DFT results

Q: What does r2SCAN+rVV10 give for the (110) surface of Ag3TaTe2Se2 (Cmm2) (ending in half a plane of Ag over Te)?
A: The E_surf is 0.41 J/m^2.

Task: estimate the r2SCAN+rVV10 with HSE06 band edges result for a Te antisite on the Cd site (TeCd) in tetragonal ordered Mg₀.₂Cd₀.₈Te (#119) (Wyckoff position 4e at (0, 0, 0.4)) (remark: further charges may be stable).
Answer: no-phonon line energy for hole trapping by the defect in charge state -2 1.29 eV, relaxation energy E_rel (hole capture, initial charge -2) 0.33 eV, avg. phonon energy (h⁺ capture at q = -2) 15 meV, classical energy barrier for hole capture by multiphonon emission at charge -2 0.70 eV, peak emission energy Eem for hole capture at charge -2 (if radiative) 0.96 eV and emission linewidth at 300 K for hole capture by the -2 charge state 0.31 eV

Q: What does r2SCAN give for an orthorhombic BaSi₂(100) slab (Ba-terminated, with Si, Ba and 3 Si beneath)?
A: The E_surf is 0.55 J/m^2.

Q: What does HSE06 give for an O self-interstitial (Oᵢ) in beta-AgVO₃ (#8)?
A: The ε(+/0) − Ev is 0.51 eV, the Ec − ε(+/0) is 2.34 eV, the ε(0/2-) − Ev is 1.98 eV and the Ec − ε(0/2-) is 0.87 eV.

Q: What does r2SCAN with HSE06 band edges give for a vacant Te site (VTe) in trigonal Bi1 Ga1 O6 Te1 (#149) (at the defect's most favorable μ limit)?
A: The formation energy E_f of the defect with charge +3 for a Fermi level at the top of the valence band is 6.60 eV, the formation energy E_f of the defect with charge +1 for a Fermi level at the top of the valence band is 7.90 eV, the formation energy E_f of the defect with charge -1 for a Fermi level at the top of the valence band is 9.91 eV, the formation energy E_f of the defect with charge -2 for a Fermi level at the top of the valence band is 11.01 eV, the formation energy E_f of the defect with charge -3 for a Fermi level at the top of the valence band is 12.41 eV and the formation energy E_f of the defect with charge -4 for a Fermi level at the top of the valence band is 13.97 eV.

Q: What does r2SCAN give for an orthorhombic Au3 Si1 Sr2(111) slab (#25) (AuSi-terminated, with 2 Sr beneath)?
A: The vacuum work function is 2.57 eV.

Q: What does r2SCAN give for the (110) surface of Ba3ZnON2 (P4/mmm) (ending in Ba3ZnON2 over Ba3ZnON2)?
A: The E_surf is 0.39 J/m^2.

Task: estimate the r2SCAN+rVV10 result for orthorhombic Ba3 Ga1 Zn1 (#63).
Answer: d_interlayer (bulk) 11.53 Å and closest interlayer contact distance 4.72 Å

Task: estimate the r2SCAN result for a cubic La1 Mg1 Zn2(100) slab (#225) (terminated by 2 Zn, with LaMg beneath).
Answer: vacuum work function 3.97 eV

Q: What does HSE06 give for a Cu–N defect pair (CuZn–NO) in wurtzite ZnO (remark: the host may rearrange around N_O(+3))?
A: The pairing energy (Cu_Zn× + N_O••• → (Cu_Zn–N_O)•••, positive means attraction) is 1.03 eV.

Task: estimate the r2SCAN result for a monoclinic Bi2 Ca2 O2 S3(001) slab (#12) (terminated by half a layer of S, with Bi beneath, from the bulk band edges).
Answer: conduction band minimum below the vacuum level 3.12 eV

Task: estimate the HSE06 result for Al on Zr's site next to Ta on Hf's site in HfZrO4 (Pc) (an ordered alloy) (remark: some electrons of Al_Zr–Ta_Hf(-5) may be the host's own; Al_Zr–Ta_Hf(-5) may not be converged).
Answer: defect magnetic moment μ in the q = -5 state 1 Bohr magnetons

Q: What does r2SCAN+rVV10 with HSE06 band edges give for a Li dopant on a Zn site (LiZn) in orthorhombic Cs1 Se3 Tb1 Zn1 (#63) (at the defect's most favorable μ limit) (remark: further charges may be stable)?
A: The formation energy E_f of the defect with charge +1 for a Fermi level at the top of the valence band is 0.87 eV, the formation energy E_f of the defect with charge 0 for a Fermi level at the top of the valence band is 0.74 eV and the formation energy E_f of the defect with charge -1 for a Fermi level at the top of the valence band is 1.05 eV.

Task: estimate the r2SCAN result for a neutral vacant Al site (VAl) in hexagonal Al3 Ni1 Y10 (#194) (at the Al-rich extreme).
Answer: E_form 1.76 eV

Task: estimate the r2SCAN result for an orthorhombic Au1 Mg4 Sr1(001) slab (#51) (Sr-terminated, with 2 Mg beneath).
Answer: half the trace of the surface stress tensor (tensile positive) 0.4 N/m

Task: estimate the r2SCAN result for a tetragonal ordered CaIn₄.₅Ga₀.₅(001) slab (#123) (terminated by half a layer of InGa, with 2 In beneath).
Answer: In surface-atom displacement along the outward normal, referenced to the slab center 0.18 Å and Ga surface-atom displacement along the outward normal, referenced to the slab center -0.69 Å